Simulation summary

bare α-quartz SiO2(0001), closed by siloxane bridges, reaction ZrCl4 → ZrCl3* + Cl* (dissociative adsorption), 1.44 nm² cell by HSE06-D3(BJ)//r2SCAN+rVV10 with a ωB97M-V cluster correction (remark: r2SCAN+rVV10 missed its lab check on barriers; may be largely strain) => reaction barrier with respect to the adsorbed initial state 3.76 eV, TS energy relative to isolated reactants 3.24 eV, overall E_a (max. rise from any state to a later state) 3.76 eV